Compound  Method  Remark  Thermochemical onset at 0 K [eV]
gas-phase dissociative ionization e⁻ + Si(NHtBu) → Si⁺ + NHtBu + 2 e⁻  PBE0-D3(BJ)//ωB97X-D3(BJ)  not checked against measurements  12.33